DFT results

When B3HfV (Cmcm, orthorhombic) is calculated with r2SCAN, the magnitude of the V quadrupole coupling constant is 5.59 MHz and the highest-frequency V NQR line is 1.14 MHz.

When LaMoO4F (C2/m) is calculated with r2SCAN, the magnitude of the Mo quadrupole coupling constant is 3.68 MHz, the highest-frequency Mo NQR line is 1.07 MHz, the electric field gradient Vzz at F is 1.87 ×10²¹ V/m² and the asymmetry parameter of the electric field gradient at F is 0.91.

We ran r2SCAN on AlNiPd6 (Cmmm, orthorhombic) and found that its magnitude of the Al quadrupole coupling constant is 7.23 MHz and its highest-frequency Al NQR line is 2.15 MHz.

When AlH4ISr (C2/m, monoclinic) is calculated with r2SCAN, the magnitude of the Al quadrupole coupling constant is 6.89 MHz, the highest-frequency Al NQR line is 2.00 MHz, the electric field gradient Vzz at I is -8.00 ×10²¹ V/m², the asymmetry parameter of the electric field gradient at I is 0.36, the magnitude of the I quadrupole coupling constant is 133 MHz and the highest-frequency I NQR line is 39.0 MHz.

We ran r²SCAN+rVV10 on CsCuS4 (P212121, orthorhombic) and found that its magnitude of the Cu quadrupole coupling constant is 14.6 MHz and its highest-frequency Cu NQR line is 7.65 MHz.

We ran r2SCAN on F5Na2Sc (Cmcm, orthorhombic) and found that its magnitude of the Sc quadrupole coupling constant is 20.3 MHz and its highest-frequency Sc NQR line is 4.16 MHz.

When BaCuLa2S5 (I4/mcm, tetragonal) is calculated with r2SCAN, the magnitude of the La quadrupole coupling constant is 22.6 MHz, the highest-frequency La NQR line is 4.75 MHz, the electric field gradient Vzz at Cu is 2.31 ×10²¹ V/m², the asymmetry parameter of the electric field gradient at Cu is 0.00, the magnitude of the Cu quadrupole coupling constant is 12.3 MHz and the highest-frequency Cu NQR line is 6.13 MHz.

When LiMoO2 (C2/m, monoclinic) is calculated with r²SCAN+U, the magnitude of the Mo quadrupole coupling constant is 0.604 MHz, the highest-frequency Mo NQR line is 0.168 MHz, the electric field gradient Vzz at O is -1.12 ×10²¹ V/m², the asymmetry parameter of the electric field gradient at O is 0.49, the magnitude of the O quadrupole coupling constant is 0.693 MHz and the highest-frequency O NQR line is 0.199 MHz.

We ran r2SCAN on Cu2Pd2Sb (R-3m, rhombohedral) and found that its magnitude of the Cu quadrupole coupling constant is 16.6 MHz, its highest-frequency Cu NQR line is 8.28 MHz, its electric field gradient Vzz at Sb is 7.31 ×10²¹ V/m², its asymmetry parameter of the electric field gradient at Sb is 0.00, its magnitude of the Sb quadrupole coupling constant is 96.0 MHz and its highest-frequency Sb NQR line is 28.8 MHz.

When wurtzite BeS (P63mc) is calculated with r2SCAN, the magnitude of the S quadrupole coupling constant is 0.736 MHz and the highest-frequency S NQR line is 0.368 MHz.

When CEu2I3LiN2 (Fd-3m, cubic) is calculated with r2SCAN, the magnitude of the Eu quadrupole coupling constant is 139 MHz, the highest-frequency Eu NQR line is 41.8 MHz, the electric field gradient Vzz at C is -4.07 ×10²¹ V/m², the asymmetry parameter of the electric field gradient at C is 0.00, the electric field gradient Vzz at N is 1.50 ×10²¹ V/m² and the asymmetry parameter of the electric field gradient at N is 0.00.

We ran r2SCAN on AlRu4Si3 (I4/mmm, tetragonal) and found that its magnitude of the Al quadrupole coupling constant is 0.460 MHz and its highest-frequency Al NQR line is 0.138 MHz.

When BiSbS3 (Pnma) is calculated with r²SCAN+rVV10, the magnitude of the Sb quadrupole coupling constant is 237 MHz and the highest-frequency Sb NQR line is 70.9 MHz.

We ran r2SCAN on MnNiP2Sc (I-4m2, tetragonal) and found that its magnitude of the Mn quadrupole coupling constant is 12.7 MHz, its highest-frequency Mn NQR line is 3.82 MHz, its electric field gradient Vzz at Ni is 0.87 ×10²¹ V/m², its asymmetry parameter of the electric field gradient at Ni is 0.00, its magnitude of the Ni quadrupole coupling constant is 3.42 MHz and its highest-frequency Ni NQR line is 1.71 MHz.

We ran r2SCAN on In3Pd4Sr2Zn (P-4m2, tetragonal) and found that its magnitude of the Zn quadrupole coupling constant is 13.0 MHz and its highest-frequency Zn NQR line is 3.91 MHz.

We ran r2SCAN on SrLa2Ni (C2/m) and found that its magnitude of the La quadrupole coupling constant is 31.9 MHz, its highest-frequency La NQR line is 6.37 MHz, its electric field gradient Vzz at Ni is 11.0 ×10²¹ V/m², its asymmetry parameter of the electric field gradient at Ni is 0.54, its magnitude of the Ni quadrupole coupling constant is 43.2 MHz and its highest-frequency Ni NQR line is 22.6 MHz.